Calculated properties

low-density amorphous structure of InGaZnO4 at 4.75 grams per cubic centimetre, O atom (bonded to 1 In, 1 Ga and 1 Zn; 3.86 Å from the defect) at an O vacancy (charge +2; the missing O was bonded to 1 In and 2 Ga; nearest metals Ga at 1.9 Å, Ga at 2.0 Å, In at 2.4 Å, Ga at 3.3 Å and Ga at 3.5 Å) by DFT (r2SCAN) (remark: such values missed their lab check; a learned potential made the glass) -> ¹⁷O quadrupolar coupling constant C_Q 4.12 MHz, asymmetry parameter η of the electric field gradient tensor 0.80
gaseous SnMe3Br⁺, doublet, cation of: bromotrimethyltin by ωB97X-D3(BJ) -> minimum center–ligand bond length r(Sn–C) 2.098 Å, longest center-to-ligand Sn–C distance 2.487 Å, interatomic distance d(Sn-Br) 2.408 Å, minimum Br-Sn-C angle 94 degrees, largest Br–Sn–C bond angle 113 degrees, narrowest C–Sn–C angle 98 degrees
gaseous IF3⁻, doublet, anion of: iodine trifluoride by ωB97X-D3(BJ) -> harmonic vibrational wavenumber (mode 1 of 6, in increasing order) 46 cm^-1, harmonic vibrational wavenumber (mode 2 of 6, in increasing order) 162 cm^-1, harmonic vibrational wavenumber (mode 3 of 6, in increasing order) 207 cm^-1, harmonic vibrational wavenumber (mode 4 of 6, in increasing order) 326 cm^-1, harmonic vibrational wavenumber (mode 5 of 6, in increasing order) 459 cm^-1, harmonic vibrational wavenumber (mode 6 of 6, in increasing order) 483 cm^-1
dissociative electron attachment to gas-phase CuCl(py) yielding CuCl⁻ and pyridine, py: pyridine by B2GP-PLYP-D3(BJ)//ωB97X-D3(BJ) (remark: not checked against measurements) -> E_th (thermochemical, 0 K) 0.73 eV
aqueous-phase oxidation of SiH(SiH3)2-SiH3 (a model cluster for silicon) by HO2⁻ at the Si-Si bond, explicit solvation by 3 extra waters, 1 molar etchant, oxidation in more than one elementary step by ωB97M-V/SMD//B3LYP-D4 (remark: this method missed its lab check) -> free energy of activation ΔG_act (25 °C, max. rise from reactants or any prior minimum) 40.6 kJ mol⁻¹, log10 k (Eyring, per bond, k in s⁻¹, 25 °C, 1 M etchant) 5.7, decimal logarithm of the second-order Eyring rate coefficient per bond in dm³ mol⁻¹ s⁻¹ at 25 °C and infinite dilution 5.7
hexagonal BN, B-site Zr by DD-RSH-CAM -> d_min(Zr–N), q = -2 2.05 Å, displacement of Zr from the lattice site in charge state -2 1.19 Å
Σ = 3 [1-10] (55-7)//(-1-13) asymmetrical tilt boundary in NaCl-type MgO by hybrid DFT (HSE06) (remark: from thin grains and few k-points, so it can be tenths of an eV off; the two grains' band edges are offset, which narrows the gap) -> computed bandgap 4.48 eV, position of the highest occupied level relative to the bulk valence band edge 0.23 eV, lowest empty level referenced to the bulk CBM -1.45 eV
Rh self-diffusion along the Σ3 (112)[1-10] symmetric tilt grain boundary in fcc Rh by DFT (PBEsol) (remark: the same calculation in r2SCAN missed its lab check) -> activation energy for diffusion along [1-10] (including any defect formation energy) 2.69 eV, activation energy for diffusion along [11-1] (including any defect formation energy) 2.48 eV, activation energy in the easiest direction minus the bulk value -1.60 eV